Within PET-OMAD-S (machine-learned potential), ScN (space group P63mc) (on the lattice of InN) is found to have a second-order elastic constant C44 of 65.19 GPa, a Poisson's ratio (Voigt–Reuss–Hill average) of 0.249, a longitudinal sound speed in the polycrystalline material of 7.506 km s⁻¹, a transverse sound velocity v_t of the polycrystalline aggregate of 4.340 km s⁻¹ and a Debye temperature from elastic wave velocities of 574.8 K. In the lab, unstrained ScN (Fm-3m) shows a Debye temperature of 721 K. AgCo2 (space group P-3m1) was studied in EAM (force field), where its bulk modulus B_0 equals 154 GPa. Within DFT-PBEsol, 4H-carborundum (-3% uniaxial deformation along [0001], cell otherwise fixed) is found to have a calculated direct band gap of 3.248 eV. Experimentally, unstrained SiC (cubic, F-43m) has a smallest direct gap of 6.0 eV (300 K). Rh (elemental rhodium) was studied in DFT-PBEsol, where its bulk modulus B_0 equals 298 GPa. In experiments on it, the bulk modulus is 270.4 GPa (300 K). NbBiK2O6 (space group P4/mmm) was studied in SevenNet-0 (machine-learned potential), where its volume equals 14 Å³/atom. Within DFT-PBEsol, K4PCl (space group R-3m) is found to have a bulk modulus B_0 of 11 GPa. rutile zinc(II) fluoride (+0.8% uniaxial strain parallel to [100]) was studied in DFT-PBEsol (remark: doubtful), where its hole effective mass m_h* harmonically averaged over directions equals 3.023 m₀. Within MACE-MPA-0 (machine-learned potential), PbSi2Ge3 (space group P3m1) (ε_biax = +1.5% in the (0001) plane) is found to have a strain energy E_s of 3.411 meV atom⁻¹ and an average in-plane stress (σ_xx + σ_yy)/2 (tensile > 0) of 1.447 GPa. Within DFT-PBEsol, Bi2RuFeO6 (space group R3) (-1% biaxial strain in the (0001) plane) is found to have a length of lattice vector a of 5.562 Å, a lattice parameter c of 13.56 Å, a density of 9.203 g/cm³, a mean nearest-neighbor separation of 2.061 Å, a shortest Bi–neighbor distance in the first coordination shell of 2.331 Å and a maximum first-shell Bi–neighbour separation r_max of 2.408 Å. Within HSE06@PBE, SnCl4 (tetrachlorostannane) (space group P2/c) is found to have a calculated direct band gap of 3.756 eV. Within DFT-PBEsol, a two-dimensional crystal of AsI3 (arsenous iodide) is found to have a hole effective mass m_h* harmonically averaged over directions of 0.848 m₀. Within DFT-PBEsol, In2PbO4 (space group Ama2) is found to have a volume of 18 Å³/atom.